Relaxed structures from a DFT study of interstitial N at the 90° Shockley partial in Ge (Fd-3m)

They can include metastable forms and reference structures, such as a clean host or a free molecule. Learned potentials proposed many of the starting structures, and made any amorphous part.

The defect in the dipole's cell (Ge576N, net moment 1 μB), relaxed in r2SCAN:
577
Lattice="19.6782 -19.7375 0.0104 21.9969 19.7375 -0.0297 0 0 16.0607" pbc="T T T"
Ge 20.499 -16.86 0.025
Ge 22.78 -16.029 0.018
Ge 15.74 -13.551 0.019
Ge 22.685 -13.575 0.011
Ge 18.058 -12.732 0.017
Ge 24.962 -12.721 0.004
Ge 11.01 -10.288 0.019
Ge 18.022 -10.265 0.01
Ge 20.343 -9.452 0.005
Ge 20.368 -6.99 0.002
Ge 29.52 -6.359 -0.005
Ge 15.733 -6.153 0.001
Ge 22.69 -6.173 -0.005
Ge 8.609 -6.143 0.012
Ge 8.524 -3.667 0.001
Ge 15.834 -3.684 -0.001
Ge 22.789 -3.713 -0.007
Ge 36.261 -3.729 0.025
Ge 3.818 -2.88 0.027
Ge 18.208 -2.875 -0.003
Ge 18.528 -0.423 0.005
Ge 1.119 0.413 0.049
Ge 7.675 2.913 -0.004
Ge 21.162 2.873 -0.004
Ge 35.518 2.871 0.018
Ge 14.363 3.017 0.012
Ge 23.512 3.701 -0.006
Ge 37.831 3.718 0.001
Ge 16.665 3.766 -0.003
Ge 30.674 6.041 0.023
Ge 16.723 6.203 -0.002
Ge 23.617 6.163 -0.005
Ge 33.01 6.945 -0.001
Ge 19.027 7.013 -0.007
Ge 25.961 6.97 0.001
Ge 25.985 9.441 -0.002
Ge 19.041 9.462 -0.002
Ge 14.448 10.263 0.009
Ge 21.346 10.286 -0.008
Ge 28.319 10.255 0.01
Ge 14.408 12.7 0.032
Ge 21.303 12.745 -0.005
Ge 28.288 12.735 -0.002
Ge 16.681 13.555 0.005
Ge 23.611 13.564 -0.007
Ge 23.509 16.024 -0.003
Ge 18.85 16.856 0.01
Ge 3.487 -0.417 0.091
Ge 38.187 -0.422 0.053
Ge 7.948 0.446 0.077
Ge 35.814 0.399 0.073
Ge 30.674 3.513 0.053
Ge 13.928 0.641 0.271
Ge 11.608 0.647 1.305
N 30.653 -0.246 1.407
Ge 28.85 -0.609 1.83
Ge 11.047 2.999 1.84
Ge 12.197 -6.078 1.945
Ge 12.232 -3.574 1.876
Ge 8.716 7.056 1.933
Ge 17.046 -16.839 2.036
Ge 19.341 -16.011 2.033
Ge 19.235 -13.555 2.024
Ge 26.123 -13.536 1.997
Ge 14.551 -12.735 2.029
Ge 21.536 -12.738 2.017
Ge 14.526 -10.255 2.015
Ge 21.495 -10.282 2.011
Ge 28.372 -10.261 1.974
Ge 23.795 -9.459 2.007
Ge 30.692 -9.521 1.999
Ge 9.842 -9.431 2.029
Ge 16.859 -9.437 2.022
Ge 30.671 -7.109 2.002
Ge 16.884 -6.965 2.021
Ge 23.813 -7.012 2.003
Ge 9.843 -6.922 2.015
Ge 19.226 -6.16 2.014
Ge 26.119 -6.218 1.987
Ge 32.922 -6.211 2.042
Ge 26.198 -3.774 1.981
Ge 5.026 -3.69 2.039
Ge 19.329 -3.696 2.016
Ge 28.509 -3.04 1.981
Ge 21.676 -2.873 2.002
Ge 35.111 -2.886 2.034
Ge 7.349 -2.828 2.047
Ge 14.679 -2.814 1.985
Ge 34.529 -0.468 2.037
Ge 21.955 -0.418 2.002
Ge 17.495 0.426 2.034
Ge 24.317 0.411 1.958
Ge 39.357 0.434 2.009
Ge 4.263 2.882 2.019
Ge 17.725 2.882 2.009
Ge 24.668 2.861 1.992
Ge 27.069 3.642 1.988
Ge 20.047 3.709 2.004
Ge 34.299 3.677 2.03
Ge 6.509 3.761 1.982
Ge 13.277 3.895 1.993
Ge 27.141 6.123 1.996
Ge 20.148 6.168 2.001
Ge 34.221 6.152 2.01
Ge 13.302 6.299 2.003
Ge 29.508 6.908 2.03
Ge 15.609 7.039 2.004
Ge 22.47 6.996 2
Ge 29.516 9.418 2.012
Ge 15.604 9.468 2.01
Ge 22.498 9.459 2.001
Ge 17.894 10.293 2.002
Ge 24.821 10.279 2.002
Ge 17.846 12.74 2.004
Ge 24.789 12.746 2.003
Ge 20.137 13.564 2.002
Ge 27.111 13.578 2.005
Ge 20.029 16.017 2.002
Ge 22.312 16.849 2.001
Ge 22.003 19.312 2.012
Ge 32.869 -3.757 2.079
Ge 15.181 -0.384 2.081
Ge 4.662 0.431 2.097
Ge 31.959 2.809 2.098
Ge 7.078 -0.358 2.201
Ge 32.013 0.353 2.535
Ge 11.744 -0.357 3.611
Ge 11.128 -2.763 3.911
Ge 25.457 -0.436 3.93
Ge 27.826 0.356 3.867
Ge 35.857 0.412 3.927
Ge 9.89 3.848 3.861
Ge 9.875 6.27 3.917
Ge 20.512 -16.849 4.041
Ge 22.792 -16.012 4.037
Ge 15.751 -13.552 4.034
Ge 22.691 -13.562 4.025
Ge 18.067 -12.731 4.032
Ge 24.979 -12.735 4.016
Ge 11.012 -10.283 4.037
Ge 18.031 -10.267 4.025
Ge 24.937 -10.292 4.011
Ge 20.351 -9.452 4.02
Ge 27.23 -9.477 3.991
Ge 13.342 -9.413 4.015
Ge 27.227 -7.051 3.999
Ge 20.38 -6.99 4.016
Ge 13.352 -6.912 3.99
Ge 29.538 -6.324 4.003
Ge 22.699 -6.164 4.01
Ge 8.68 -6.053 4.033
Ge 15.716 -6.123 4.027
Ge 29.55 -3.921 4.002
Ge 22.808 -3.705 4.002
Ge 36.283 -3.731 4.023
Ge 15.789 -3.643 4.033
Ge 8.665 -3.532 4.027
Ge 3.789 -2.888 4.036
Ge 18.183 -2.86 4.025
Ge 25.135 -2.89 3.984
Ge 3.465 -0.424 4.046
Ge 38.225 -0.415 3.987
Ge 1.135 0.424 4.026
Ge 20.863 0.422 4.035
Ge 28.242 2.802 3.997
Ge 14.3 2.906 3.977
Ge 21.172 2.876 4.009
Ge 35.543 2.877 4.023
Ge 7.623 3.012 4.016
Ge 16.612 3.712 4.011
Ge 23.523 3.702 3.997
Ge 37.851 3.722 4.017
Ge 16.701 6.166 4.008
Ge 23.627 6.169 4.002
Ge 19.01 6.99 4.006
Ge 25.975 6.978 3.998
Ge 33.017 6.952 4.022
Ge 12.165 7.06 4.01
Ge 19.031 9.443 4.004
Ge 12.154 9.476 4.016
Ge 26.004 9.458 4.004
Ge 14.453 10.274 4.01
Ge 21.336 10.273 4.009
Ge 28.343 10.292 4.008
Ge 14.418 12.708 4.019
Ge 21.295 12.732 4.008
Ge 28.336 12.79 4.005
Ge 16.694 13.557 4.009
Ge 23.6 13.553 4.008
Ge 23.491 16.012 4.006
Ge 18.87 16.859 4.003
Ge 31.765 -2.993 4.15
Ge 18.497 -0.407 4.086
Ge 14.041 0.445 4.062
Ge 30.697 3.545 4.098
Ge 30.677 6.063 4.06
Ge 8.046 0.623 4.305
Ge 31.3 -0.639 4.761
Ge 10.357 0.636 5.345
Ge 28.96 -0.634 5.761
Ge 10.925 2.976 5.87
Ge 19.235 -13.558 6.043
Ge 26.124 -13.516 6.038
Ge 14.565 -12.725 6.039
Ge 21.538 -12.737 6.036
Ge 21.498 -10.28 6.03
Ge 28.385 -10.266 5.993
Ge 14.533 -10.249 6.02
Ge 23.801 -9.455 6.018
Ge 30.685 -9.47 6.027
Ge 9.838 -9.432 6.042
Ge 16.866 -9.437 6.029
Ge 16.893 -6.969 6.023
Ge 23.819 -7.006 6.018
Ge 30.679 -7.049 6.032
Ge 9.84 -6.929 6.039
Ge 19.235 -6.161 6.021
Ge 26.125 -6.201 6.006
Ge 12.19 -6.083 6.013
Ge 26.188 -3.761 6.003
Ge 5.007 -3.712 6.032
Ge 19.347 -3.699 6.017
Ge 12.218 -3.582 5.988
Ge 28.497 -3.017 5.987
Ge 21.696 -2.869 6.01
Ge 35.167 -2.899 6.035
Ge 7.309 -2.823 6.023
Ge 22.023 -0.419 6.006
Ge 34.961 -0.423 6.01
Ge 24.375 0.412 5.961
Ge 39.372 0.424 5.995
Ge 4.27 2.897 6.034
Ge 17.713 2.875 6.022
Ge 24.669 2.868 5.998
Ge 13.237 3.736 5.994
Ge 20.046 3.702 6.015
Ge 27.052 3.664 5.989
Ge 34.335 3.687 6.048
Ge 6.521 3.787 6.044
Ge 27.129 6.141 6.006
Ge 13.272 6.18 6
Ge 20.147 6.164 6.014
Ge 34.243 6.161 6.027
Ge 8.734 7.04 5.952
Ge 15.574 6.997 6.01
Ge 22.473 6.984 6.012
Ge 29.482 6.954 6.031
Ge 15.588 9.441 6.013
Ge 22.498 9.448 6.013
Ge 29.503 9.447 6.02
Ge 17.888 10.263 6.008
Ge 24.821 10.262 6.014
Ge 17.851 12.709 6.002
Ge 24.783 12.731 6.013
Ge 20.136 13.561 6.012
Ge 27.102 13.559 6.011
Ge 20.039 16.019 6.01
Ge 22.324 16.853 6.015
Ge 22.046 19.323 6.013
Ge 17.04 -16.849 6.058
Ge 19.338 -16.019 6.053
Ge 32.975 -6.261 6.058
Ge 32.95 -3.839 6.092
Ge 14.633 -2.812 6.067
Ge 6.797 -0.386 6.133
Ge 4.493 0.429 6.078
Ge 17.33 0.431 6.097
Ge 32.024 2.793 6.132
Ge 14.901 -0.346 6.203
Ge 32.684 0.386 6.443
Ge 10.221 -0.392 7.626
Ge 10.845 -2.802 7.919
Ge 25.518 -0.433 7.942
Ge 27.927 0.345 7.851
Ge 9.891 3.835 7.91
Ge 22.7 -13.559 8.043
Ge 24.978 -12.695 8.036
Ge 18.026 -10.262 8.042
Ge 24.949 -10.253 8.029
Ge 13.347 -9.444 8.029
Ge 20.347 -9.446 8.037
Ge 27.25 -9.437 8
Ge 13.378 -6.957 8.003
Ge 20.376 -6.983 8.034
Ge 27.268 -6.996 8.013
Ge 15.733 -6.152 8.032
Ge 22.7 -6.161 8.026
Ge 29.576 -6.199 8.032
Ge 8.605 -6.14 8.043
Ge 29.612 -3.752 8.036
Ge 36.319 -3.789 8.012
Ge 8.519 -3.666 8.033
Ge 15.838 -3.683 8.03
Ge 22.807 -3.699 8.023
Ge 18.213 -2.872 8.026
Ge 25.139 -2.877 8.01
Ge 18.553 -0.422 8.032
Ge 38.349 -0.428 8.031
Ge 20.904 0.417 8.01
Ge 36.049 0.387 8.012
Ge 28.224 2.809 7.98
Ge 7.673 2.913 8.027
Ge 21.174 2.872 8.022
Ge 14.365 3.013 8.04
Ge 30.633 3.598 8.042
Ge 23.527 3.691 8.015
Ge 37.84 3.718 8.044
Ge 16.666 3.769 8.023
Ge 30.658 6.098 8.03
Ge 16.724 6.206 8.019
Ge 23.622 6.156 8.021
Ge 9.867 6.256 7.96
Ge 33.005 6.948 8.026
Ge 12.166 7.028 8
Ge 19.028 7.015 8.02
Ge 25.967 6.956 8.024
Ge 12.16 9.448 8.004
Ge 25.986 9.432 8.026
Ge 19.042 9.465 8.022
Ge 14.46 10.244 8.029
Ge 21.348 10.284 8.021
Ge 28.316 10.257 8.032
Ge 14.435 12.673 8.049
Ge 21.304 12.742 8.021
Ge 28.284 12.737 8.025
Ge 16.714 13.513 8.012
Ge 23.611 13.563 8.023
Ge 23.508 16.023 8.025
Ge 18.89 16.84 8.024
Ge 20.513 -16.853 8.061
Ge 22.792 -16.017 8.053
Ge 15.744 -13.554 8.052
Ge 18.062 -12.729 8.051
Ge 11.01 -10.285 8.051
Ge 31.924 -2.991 8.136
Ge 3.817 -2.882 8.058
Ge 3.493 -0.417 8.128
Ge 1.134 0.418 8.09
Ge 7.94 0.445 8.11
Ge 35.541 2.83 8.056
Ge 13.925 0.638 8.3
Ge 32.514 -0.656 8.667
Ge 11.606 0.645 9.333
Ge 34.776 -0.632 9.82
Ge 12.232 -3.573 9.905
Ge 11.047 2.996 9.868
Ge 26.125 -13.534 10.028
Ge 21.541 -12.731 10.048
Ge 14.504 -10.289 10.044
Ge 21.504 -10.273 10.04
Ge 28.375 -10.258 10.003
Ge 30.688 -9.509 10.018
Ge 23.807 -9.44 10.037
Ge 30.678 -7.092 10.02
Ge 23.832 -6.988 10.033
Ge 9.841 -6.92 10.045
Ge 19.221 -6.166 10.043
Ge 26.142 -6.172 10.02
Ge 12.196 -6.077 9.975
Ge 19.33 -3.698 10.045
Ge 26.234 -3.717 10.021
Ge 35.219 -3.023 10.042
Ge 21.681 -2.872 10.031
Ge 28.547 -2.916 10.05
Ge 14.679 -2.813 10.014
Ge 22.003 -0.419 10.028
Ge 28.781 -0.45 9.989
Ge 24.394 0.401 9.987
Ge 17.73 2.887 10.035
Ge 24.676 2.857 10.022
Ge 34.181 3.541 10.039
Ge 27.07 3.627 10.023
Ge 20.055 3.711 10.031
Ge 6.51 3.761 10.014
Ge 13.278 3.89 10.02
Ge 27.14 6.116 10.03
Ge 34.166 6.064 10.03
Ge 20.15 6.171 10.031
Ge 13.305 6.292 10.028
Ge 15.614 7.028 10.03
Ge 22.474 6.992 10.029
Ge 8.716 7.058 9.962
Ge 29.507 9.433 10.039
Ge 15.614 9.452 10.034
Ge 22.497 9.456 10.033
Ge 17.901 10.285 10.034
Ge 24.822 10.273 10.032
Ge 17.857 12.729 10.037
Ge 24.786 12.742 10.035
Ge 20.144 13.558 10.034
Ge 27.108 13.573 10.038
Ge 20.038 16.009 10.035
Ge 22.318 16.847 10.035
Ge 17.052 -16.849 10.071
Ge 19.345 -16.012 10.067
Ge 19.239 -13.554 10.055
Ge 14.51 -12.786 10.055
Ge 16.843 -9.457 10.051
Ge 9.838 -9.428 10.058
Ge 16.876 -6.978 10.051
Ge 32.971 -6.316 10.09
Ge 32.969 -3.903 10.118
Ge 5.02 -3.693 10.073
Ge 7.344 -2.829 10.08
Ge 15.186 -0.383 10.106
Ge 4.653 0.429 10.14
Ge 17.502 0.428 10.055
Ge 39.369 0.424 10.061
Ge 31.716 2.784 10.11
Ge 4.265 2.882 10.054
Ge 29.495 6.932 10.055
Ge 22.013 19.311 10.059
Ge 7.071 -0.36 10.238
Ge 31.074 0.383 10.274
Ge 11.746 -0.357 11.638
Ge 11.128 -2.763 11.941
Ge 35.745 0.352 11.934
Ge 9.89 3.843 11.889
Ge 9.874 6.264 11.943
Ge 24.977 -12.735 12.045
Ge 24.937 -10.291 12.039
Ge 20.343 -9.46 12.047
Ge 27.229 -9.474 12.017
Ge 13.337 -9.42 12.042
Ge 20.374 -6.997 12.044
Ge 27.229 -7.045 12.025
Ge 13.35 -6.916 12.017
Ge 29.539 -6.314 12.02
Ge 22.694 -6.168 12.038
Ge 29.569 -3.905 12.031
Ge 22.799 -3.709 12.034
Ge 25.122 -2.886 12.025
Ge 25.428 -0.435 12.046
Ge 38.157 -0.433 12.005
Ge 35.486 2.831 12.028
Ge 14.302 2.907 12.006
Ge 21.176 2.875 12.039
Ge 7.624 3.007 12.046
Ge 16.615 3.713 12.04
Ge 23.53 3.697 12.031
Ge 37.809 3.69 12.032
Ge 16.702 6.167 12.042
Ge 23.629 6.165 12.034
Ge 33.004 6.94 12.043
Ge 19.01 6.992 12.04
Ge 25.978 6.972 12.035
Ge 12.164 7.052 12.031
Ge 19.029 9.448 12.044
Ge 12.155 9.465 12.03
Ge 26.004 9.454 12.036
Ge 14.467 10.222 12.047
Ge 21.336 10.274 12.043
Ge 28.344 10.286 12.048
Ge 21.291 12.733 12.047
Ge 28.335 12.786 12.041
Ge 23.597 13.552 12.043
Ge 23.485 16.011 12.045
Ge 18.882 16.852 12.043
Ge 20.511 -16.853 12.075
Ge 22.79 -16.015 12.069
Ge 15.729 -13.578 12.058
Ge 22.69 -13.564 12.056
Ge 18.049 -12.748 12.058
Ge 11.008 -10.291 12.059
Ge 18.021 -10.281 12.052
Ge 8.678 -6.054 12.064
Ge 15.713 -6.125 12.056
Ge 36.314 -3.768 12.086
Ge 15.788 -3.644 12.061
Ge 8.664 -3.533 12.057
Ge 31.815 -3.03 12.103
Ge 3.785 -2.891 12.073
Ge 18.182 -2.859 12.052
Ge 3.45 -0.428 12.093
Ge 18.5 -0.406 12.106
Ge 27.788 0.345 12.081
Ge 1.112 0.418 12.086
Ge 14.043 0.446 12.088
Ge 20.87 0.42 12.05
Ge 28.191 2.802 12.078
Ge 30.606 3.607 12.138
Ge 30.65 6.1 12.092
Ge 14.447 12.638 12.067
Ge 16.705 13.526 12.056
Ge 8.05 0.62 12.336
Ge 31.332 -0.646 12.467
Ge 10.362 0.635 13.375
Ge 10.926 2.977 13.899
Ge 14.53 -10.252 14.047
Ge 28.377 -10.283 14.016
Ge 23.791 -9.467 14.046
Ge 30.681 -9.5 14.041
Ge 30.667 -7.089 14.039
Ge 23.808 -7.018 14.045
Ge 19.23 -6.165 14.05
Ge 26.111 -6.214 14.032
Ge 12.191 -6.085 14.041
Ge 26.174 -3.773 14.031
Ge 19.338 -3.704 14.046
Ge 12.219 -3.583 14.016
Ge 28.488 -3.075 14.037
Ge 21.683 -2.875 14.041
Ge 29.133 -0.72 13.984
Ge 21.972 -0.422 14.048
Ge 24.3 0.417 14.025
Ge 13.238 3.737 14.023
Ge 20.045 3.701 14.044
Ge 13.271 6.182 14.028
Ge 20.146 6.164 14.046
Ge 34.236 6.164 14.049
Ge 8.73 7.027 13.977
Ge 22.472 6.984 14.043
Ge 22.497 9.448 14.046
Ge 24.821 10.263 14.046
Ge 24.783 12.731 14.045
Ge 27.103 13.557 14.046
Ge 17.012 -16.859 14.078
Ge 19.317 -16.031 14.076
Ge 19.222 -13.57 14.069
Ge 26.12 -13.524 14.065
Ge 14.559 -12.729 14.063
Ge 21.526 -12.748 14.064
Ge 21.488 -10.29 14.057
Ge 9.839 -9.438 14.07
Ge 16.862 -9.441 14.057
Ge 16.89 -6.973 14.051
Ge 9.841 -6.934 14.067
Ge 32.964 -6.309 14.067
Ge 32.925 -3.899 14.071
Ge 5.008 -3.714 14.066
Ge 35.126 -2.926 14.069
Ge 7.31 -2.825 14.055
Ge 14.633 -2.811 14.095
Ge 34.856 -0.46 14.065
Ge 4.497 0.427 14.11
Ge 17.327 0.432 14.121
Ge 39.256 0.406 14.056
Ge 31.986 2.841 14.099
Ge 4.269 2.893 14.064
Ge 17.712 2.876 14.053
Ge 24.654 2.868 14.051
Ge 27.038 3.673 14.065
Ge 34.314 3.694 14.059
Ge 6.52 3.781 14.073
Ge 27.125 6.145 14.056
Ge 29.484 6.943 14.092
Ge 15.576 6.991 14.051
Ge 15.588 9.432 14.065
Ge 29.505 9.438 14.066
Ge 17.883 10.268 14.055
Ge 17.843 12.718 14.066
Ge 20.128 13.566 14.055
Ge 20.026 16.026 14.063
Ge 22.313 16.853 14.057
Ge 21.975 19.316 14.062
Ge 6.801 -0.388 14.165
Ge 14.9 -0.345 14.229
Ge 32.588 0.443 14.227
Ge 31.134 -0.774 15.744
Ge 10.228 -0.391 15.655
Ge 10.848 -2.803 15.949
Ge 27.791 0.312 15.896
Ge 9.892 3.836 15.94
Ge 27.219 -9.494 16.025
Ge 27.211 -7.072 16.035
Ge 13.377 -6.958 16.032
Ge 29.536 -3.966 16.045
Ge 31.782 -3.103 16.045
Ge 25.114 -2.898 16.041
Ge 25.418 -0.446 16
Ge 20.865 0.42 16.047
Ge 28.222 2.767 16.037
Ge 9.866 6.256 15.99
Ge 12.166 7.029 16.03
Ge 12.155 9.448 16.033
Ge 24.922 -10.288 16.058
Ge 13.349 -9.444 16.058
